Calculated properties

crystal & symmetry & system & method & remark & E_form [eV] \\
\hline
MnIn₂GeO₆ & R3, No. 146 & In(Mn)[0] defect, pure-element reservoirs, 40-atom supercell & PBEsol & - & 0.31 \\
Ti₄GaC₂S & P6̄m2, No. 187 & V(Ti)[0] defect (site 1 of 2), pure-element reservoirs, 32-atom supercell & LDA & doubtful: it includes the strain energy of another functional's geometry & 5.39 \\
SrRh₆GeAs₃ & P6̄m2, No. 187 & Ge(As)[0] defect, pure-element reservoirs, 33-atom supercell & MACE-MPA-0 (machine-learned potential) & - & -0.07 \\
RuGa & P4/mmm, No. 123 & Ru(Ga)[0] defect, -1.5% biaxial (001) strain, 32-atom supercell, Ga-rich conditions & PET-MAD-S 1.6 (machine-learned potential) & - & 2.38 \\
CoCuIn₂ & P4/mmm, No. 123 & In(Cu)[0] defect, pure-element reservoirs, 32-atom supercell & PET-OMat-S (machine-learned potential) & doubtful: it relaxed to a cell whose proportions differ from the given one's by over 8% & 1.20 \\
LaTa₆Sn₆ & P6/mmm, No. 191 & V(Ta)[0] defect, pure-element reservoirs, 26-atom supercell & vdW-DF3-opt2 & doubtful: it includes the strain energy of another functional's geometry & 2.02 \\
BaAuZnIn & R3m & neutral Zn-on-Au antisite, 32-atom cell, from the pure elements & r²SCAN & - & 0.92 \\
Sn₄S₅Te₃ & P3m1, No. 156 & V(Sn)[0] defect (site 1 of 4), pure-element reservoirs, 36-atom supercell & r²SCAN+D3(BJ) & - & 5.05 \\
Se2S & P21 & neutral Se vacancy (site 2 of 2), 48-atom cell, S-rich & HSE06+D3(BJ) & doubtful: it includes the strain energy of another functional's geometry & 1.82 \\
Rb₂Li₄SbBi & Pmm2, No. 25 & V(Rb)[0] defect (site 2 of 2), pure-element reservoirs, 32-atom supercell & PBEsol & doubtful & 1.70 \\
ScIr₂In & P4/mmm, No. 123 & V(Ir)[0] defect, pure-element reservoirs, 32-atom supercell & vdW-DF-cx & doubtful: it includes the strain energy of another functional's geometry & 1.51 \\
Ti₄BiN₂S & P6̄m2, No. 187 & Ti(Bi)[0] defect, pure-element reservoirs, 32-atom supercell & LAK & doubtful: it includes the strain energy of another functional's geometry & -0.78 \\